Calculated properties

compound	space group	system	functional	remark	result
rhombohedral Zn3InGaO6	R3m	-1.5% uniaxial strain along [0001]	DFT (PBE)	-	hole effective mass (harmonic mean over directions) 0.931 m₀; strain energy per atom 1.546 meV per atom; uniaxial normal stress (compression negative) -2.504 GPa
rhombohedral Cd2SnGeO6	R3	+0.8% biaxial strain in the (0001) plane	DFT-LDA	doubtful	hole effective mass (harmonic mean over directions) 2.491 m₀